Calculations on BBi3O9Te (#173) with r2SCAN with HSE06 band edges yield a depth of the n-type pinning level below EC of 1.15 eV.
With r2SCAN with HSE06 band edges, we obtain for K2ZrSi3O9 (P63/m) a depth of the n-type pinning level below EC of 0.88 eV.
With r2SCAN+rVV10 with HSE06 band edges, we obtain for CsCdAsSe3 (P21/c) a depth of the n-type pinning level below EC of 0.85 eV.
Calculations on HgCd3S4 (P-43m) with r2SCAN+rVV10 with HSE06 band edges yield a depth of the n-type pinning level below EC of -0.49 eV.
With r2SCAN+rVV10 with HSE06 band edges, we obtain for AsInS4 (#82) a depth of the n-type pinning level below EC of 0.45 eV.
Calculations on Ca4N4Ti (#2) with r2SCAN with HSE06 band edges yield a depth of the n-type pinning level below EC of -0.80 eV.
Calculations on Ag2GaInS4 (#82) with r2SCAN with HSE06 band edges yield a depth of the n-type pinning level below EC of 0.19 eV.
With r2SCAN+rVV10 with HSE06 band edges, we obtain for Ge2P2S6 (#7) a depth of the n-type pinning level below EC of 1.37 eV.
Calculations on Y2(CO3)3 (I213) with r2SCAN with HSE06 band edges (remark: only lower bounds) yield a depth of the n-type pinning level below EC of 2.09 eV.
With r2SCAN+rVV10 with HSE06 band edges, we obtain for Rb2GeS3 (C2/m) (remark: only lower bounds) a depth of the n-type pinning level below EC of 0.26 eV.
With r2SCAN with HSE06 band edges, we obtain for Mg3N4SiSr (#88) a depth of the n-type pinning level below EC of 0.43 eV.
With r2SCAN with HSE06 band edges, we obtain for potassium beryllium phosphate (KBePO4) (#33) (remark: only lower bounds) a depth of the n-type pinning level below EC of 1.63 eV.